Calculated properties

hexagonal AuKTe [P63/mmc, No. 194], p-type transport / r2SCAN + SOC (remark: The undoped crystal's own electrons and holes change the coefficient by 10 μV/K or more up to 10²⁰ per cm³ at 300 K, up to 10²⁰ at 600 K and up to 10²⁰ at 900 K, and the second set's often at heavier doping and lower temperature too. Those values, of which some even have their sign reversed, hang on the overlap, and on giving electrons and holes the same relaxation time. r2SCAN can close a real gap) / Seebeck coefficient S at T = 600 K and doping concentration 1e+18 cm⁻³: -63 μV K⁻¹ / Seebeck coefficient S at T = 600 K and doping concentration 1e+19 cm⁻³: -53 μV K⁻¹ / Seebeck coefficient S at T = 600 K and doping concentration 1e+20 cm⁻³: 61 μV K⁻¹ / Seebeck coefficient S at T = 600 K and doping concentration 1e+21 cm⁻³: 56 μV K⁻¹